Simulation summary

| formula | symmetry | case | method | remark | result |
|---|---|---|---|---|---|
| amorphous oxide with a metal composition of In:Ga:Zn = 10:1:1 | - | O atom (bonded to 2 In and 2 Zn; 3.53 Å from the defect) at an O vacancy with one H 2.1 Å away (charge -1; as H on metal; the missing O was bonded to 3 In and 1 Zn; the metals nearest to the vacant site are In at 1.6 Å, In at 1.8 Å, Zn at 2.4 Å, In at 2.8 Å and In at 3.5 Å) | DFT-r2SCAN | such values missed their lab check; a learned potential made the glass; it may ionize in a larger cell; metals trap two of the electrons, and in HSE06 such forms are almost never as stable as charge +1 | ¹⁷O QCC (C_Q) 1.19 MHz; ηQ 0.73 |
| non-crystalline In-Ga oxide of metal composition In:Ga = 1:2 | - | Ga atom (bonded to 4 O; 3.32 Å from the defect) at interstitial H (charge +1; as a hydroxyl; nearest metals Ga at 2.3 Å, In at 2.7 Å, Ga at 3.1 Å, In at 3.3 Å and Ga at 3.3 Å) | LAK on r2SCAN geometries | such values missed their lab check; a learned potential made the glass | ⁷¹Ga NMR quadrupolar coupling parameter C_Q 19.6 MHz |
| ZrB2 (zirconium diboride) | P6/mmm, hexagonal | Zn_Zr defect | RPBE on r2SCAN geometries | not checked against measurements; may not be converged with the cell's size | dissolution energy of Zn with elemental bulk Zn and Zr as reference states 4.47 eV |
| intermediate of the gas-phase ligand exchange Co(acac)2 + AlH(CH3)2 → CoH(acac) + Al(acac)(CH3)2 | - | quartet, with both the old and the new bonds; acac: acetylacetonate | ωB97M-V//ωB97X-D3(BJ) | not checked against measurements | 298 K enthalpy referenced to the isolated reactants -134.1 kJ mol⁻¹ |
| zircon (ZrSiO4) | - | F_O–V_Zr, charge 0, spin 1/2, about C1 symmetry, nucleus: O with 1 Si at 1.61 Å and 2 Zr at 2.15 to 2.28 Å, 2.72 Å from the atom with the most spin | DFT-HSE06 | this charge is never the stable one | ¹⁷O isotropic hyperfine coupling constant -1.78 MHz; anisotropic part b of the ¹⁷O hyperfine interaction (A∥ = a_iso + 2b) -4.82 MHz; net spin within the atom's Voronoi cell 0.024 electrons; p-projected spin magnetization within the atom's PAW sphere 0.023 electrons |
| α-Al2O3 | R-3c | As on O's site, net spin 1 μB at charge +4 and 0 μB at charge +3 | DFT-r2SCAN | it has rearranged away from the named sites; an unsure charge correction; such barriers missed their lab check, and real ones can be far lower | Marcus barrier for conduction-band electron capture by the +4 charge state 1.78 eV; classical barrier to hole trapping by the defect in charge state +3, from configuration-coordinate curves 0.11 eV; activation barrier for capture of a hole at charge +3, Marcus model 0.08 eV |
| ceria (cerium dioxide) | Fm3̄m, no. 225 | Ag at the Ce position | r2SCAN with HSE06 band edges | a charge may not be stable | zero-phonon line for hole capture in charge state -2 1.91 eV; Franck-Condon shift dFC for capture of a hole by a center of charge -2 0.92 eV; avg. phonon energy (h⁺ capture at q = -2) 28 meV; classical barrier height Eb for nonradiative h⁺ capture at q = -2 0.27 eV; emission FWHM at 300 K for hole capture in charge state -2 0.54 eV |
| 4H-silicon carbide | - | Cl_C–Ga_Si, 4H polytype, charge +1, spin 1/2, on the hexagonal site of C and the hexagonal site of Si, about Cs symmetry, nucleus: C with 4 Si at 1.88 to 1.90 Å, 4.39 Å from the atom with the most spin | r2SCAN on HSE06 geometries | - | net spin within the atom's Voronoi cell 0.017 electrons |
| C_i near the SiO2/4H-SiC interface, polar (0001) and (000-1) faces | - | 4.5 Å into the amorphous SiO2 from interface 2, the C face, (000-1), of 4H-SiC against SiO2, bonded to 1 O + 1 Si at charge +2, bonded to 1 O + 2 Si at charge -2 | TASK | one site in one model; includes a wider rearrangement of the stack; its rebonding leaves an atom further out short of a bond; involves a charge that breaks a bond of the interface's own; not converged with the cell's size; the same calculation in HSE06 missed its lab check | 0/-1 CTL referenced to the 4H-SiC VBM 2.48 eV |
| non-crystalline In-Ga oxide of metal composition In:Ga = 3:1 | - | O atom (bonded to 3 In and 1 Ga; 3.78 Å from the defect) at an O vacancy holding one H (charge -1; as H on metal; the missing O was bonded to 3 In and 1 Ga; nearest metals In at 1.9 Å, In at 2.0 Å, Ga at 2.1 Å, In at 2.7 Å and Ga at 3.7 Å) | DFT-r2SCAN | not checked against measurements; a learned potential made the glass; it may ionize in a larger cell; metals trap two of the electrons, and in HSE06 such forms are almost never as stable as charge +1; without the cell's charged background, about 0.2 eV higher per unit of positive charge; with the core hole its sign may differ | O 1s binding energy shift in the initial-state approximation, relative to the O mean in the pristine film -0.06 eV; initial-state chemical shift of the O 1s XPS binding energy from the same atom's defect-free value 0.19 eV |
| diffusion of the interstitial H along the Σ5 (001) twist grain boundary in diamond-cubic Si | - | charge -1 | DFT-HSE06 | not checked against measurements; no finite-size charge correction; a filled level lies in the conduction band, so the defect's own charge may not be the cell's | migration barrier along [-130] 1.31 eV; lowest activation energy for migration along the boundary minus that in the bulk 0.33 eV |
| silicon-rich hydrogenated amorphous silicon nitride (SiN:H) with 13% H (modelled as Si52N56H16) | - | reaction Si-H + HBr → Si-Br + H2 of one molecule with one Si-H bond, lowest found in a search over such bonds | r2SCAN+rVV10 | this method missed its lab check on reaction energies; the glass is a bond-switching model | E_products − E_reactants (free molecule and empty glass as reactants, byproduct removed to the gas phase) -1.38 eV |
| SiO2/Si3N4 | - | Si atom (bonded to 1 O at 1.79 Å and 4 N at 1.79 to 2.00 Å; bonded to the added O; 3.2 Å into the amorphous Si3N4 from the interface) at interstitial O (charge -2; 2.6 Å into the amorphous Si3N4 from the interface) in a stack | PBEsol ΔSCF on HSE06 geometries | atoms' shifts narrowly missed their lab check; one small model of the interface; the frozen core made Si's shifts 12% too large in test molecules | EB(Si 2p, with defect) − EB(Si 2p, same atom without defect) -0.91 eV; initial-state contribution to the Si 2p core-level shift relative to the same atom without the defect -0.84 eV; core-hole screening contribution to the Si 2p shift with respect to the same atom in the absence of the defect -0.07 eV |
| SiH(CH3)3* → Si(CH3)3* + H* step on iridium(111) carrying 2.5 preadsorbed N,N'-dimethylacetamidinate (Me-amd) ligands per nm² | - | 1.61 nm² cell, Me-amd: N,N'-dimethylacetamidinate | harmonic transition-state theory on optB88-vdW//rev-vdW-DF2 | the same calculation in rev-vdW-DF2 missed its lab check on clean surfaces' barriers; the path may rise further; only an estimate, as no saddle converged; may be too fast, as any rise to the separated fragments isn't counted | log10 k_fwd (s⁻¹) at 200 °C 11.9; log10 k_fwd (s⁻¹) at 300 °C 12.0; log10 k_fwd (s⁻¹) at 400 °C 12.1; log10 of the reactive sticking coefficient at 300 °C, neglecting site blocking by the layer 0.0 |
| Mo(110), with half a layer of O in threefold hollows (2×1) | - | C atom (in C8H21N2Si; bonded to 3 H and C; one of 6 alike) of reacted SiH2(NHtBu)2 (split into C8H21N2Si (on O) and H (on Mo)), coverage 0.55 per nm² | RPBE ΔSCF on r2SCAN+rVV10 geometries | not checked against measurements; other products may be lower | core-level C 1s binding-energy shift (relative to C bonded to 3 H and C in gaseous SiH2(NHtBu)2, after adding the adsorbate-free surface's work function) -0.51 eV |
| non-crystalline Ga-Zn oxide of metal composition Ga:Zn = 1:1 | - | Ga atom (neighbours O at 1.82, 1.84, 1.90 and 1.95 Å; nearest metal Ga at 3.06 Å; 2.1 Å from the defect) at an O vacancy (charge +2; the missing O was bonded to 2 Ga and 1 Zn; nearest metals Zn at 2.1 Å, Ga at 2.1 Å, Ga at 2.5 Å, Ga at 3.1 Å and Ga at 3.7 Å) | HSE06 ΔSCF on r2SCAN geometries | not checked against measurements; a learned potential made the glass; includes a lasting rearrangement of the glass; without the cell's charged background, about 0.2 eV higher per unit of positive charge | Ga 2p XPS binding energy shift vs. the mean over Ga atoms in the defect-free film 0.72 eV |
| amorphous SiO2 with a surface OH density of 4.1 nm⁻² | - | band of the rock of CH3 bonded to Si (mixed with the symmetric Si-O stretch of O bonded to two Si; the highest in wavenumber of 3 such; 2 modes per cell) at the reacting site after the step O-H* + O-SiMe2(NMe2)* → (O)2SiMe2* + HNMe2 (earlier: SiMe2(NMe2)2 binds at O-H and loses NMe2 as HNMe2), 1.5 nm² cell | r2SCAN+rVV10 | such values missed their lab check in r2SCAN+rVV10; one small patch, and a learned potential made the glass; the product may have lower forms | lowest harmonic frequency in the band 872 cm^-1; harmonic wavenumber of the highest mode in the band 877 cm^-1 |
| Si-O cleavage by aqueous HF/H3PO4 in a Si(OSiH3)(OH)F-OSiH3 cluster representing SiO2 | - | 3 further explicit waters, etchant at 1 mol/L, its parts already together, associative path | ωB97M-V/C-PCM//B3LYP-D4 | this method missed its lab check; the change with temperature is unreliable | log10(k_Eyring/s⁻¹) per bond at 80 °C with 1 mol/L pre-associated etchant 4.0; log10(k_Eyring/s⁻¹) per bond at 160 °C with 1 mol/L pre-associated etchant 3.7 |
| amorphous InGaZnO4 (cooled at 270 K/ps) | - | O atom (neighbours Ga at 1.85 Å (which has 4 O), In at 2.06 Å (5 O), In at 2.14 Å (6 O)), defect-free, quenched sample 5, 1 eV broadening, energy scale calibrated to ZnO's measured peak | r2SCAN with half a core hole | not checked against measurements; a learned potential made the glass | absolute height of the 1st of 3 peaks in the oxygen K-edge absorption spectrum 0.90 Mb; O K-edge absorption cross section at the 2nd of 3 peaks 1.15 Mb; O K-edge XAS peak height (absolute cross section, 3rd of 3 peaks) 0.46 Mb |
| Al1 Sc1 | Pm-3m, cubic | zirconium diffusion by exchange with a vacancy, on Sc's site, paired with a vacancy of Sc, rich limits set by the pure elements or spontaneous vacancies, ignoring other compounds | RPBE on r2SCAN geometries | the same calculation in r2SCAN missed its lab check; the whole cell distorts, so it may depend on the cell's size; diffusion in real samples may be far faster | activation energy of diffusion with equilibrium vacancies, Sc-rich 2.34 eV; activation energy of diffusion with equilibrium vacancies, Al-rich 1.48 eV |
| bulk solid phase of MgCl2 | R-3m | etch reaction MgCl2(s) + PF3(g) → MgCl2(PF3)(g) | r2SCAN+rVV10 | - | energy change of the overall reaction per etched atom 2.33 eV |
| bare W(110) surface | - | band of the Mo-Cl stretch of Cl bonded to Mo and W (one mode per cell) at the reacting site after the step MoCl4* → MoCl3* + Cl* (earlier: MoCl5 dissociates at its bond to Cl), 1.1 nm² cell | r2SCAN+rVV10 | not checked against measurements; the product may have lower forms | out-of-plane IR intensity per cell 2.5 km/mol |
| rutile GeO2 | P42/mnm | Tc on Ge's site, net spin 2 μB at charge +1 and 3 μB at charge 0 | r2SCAN + one-dimensional multiphonon theory with HSE06 coupling | other routes probably dominate; such values missed their lab check badly, and real capture can be far faster | direct nonradiative multiphonon electron capture cross section at T = 300 K, initial charge state +1 2.8e-24 cm² |
| hydroxylated bixbyite In2O3(111), OH_br density = 3.4 nm⁻² (br = bridging) | - | reaction O-InMe2* + OH → O-InMe(OH)* + Me (ligand's substitution by a radical; following O-H* + InMe3 → O-InMe2* + CH4; the grafted In is bonded to one O and one OH of the surface), 1.78 nm² cell | RPBE//r2SCAN+rVV10 | not checked against measurements; other bonds change too | reaction energy after desorption of the gaseous product, relative to the separated reactants -1.28 eV; ΔE_des of the gaseous product -0.11 eV |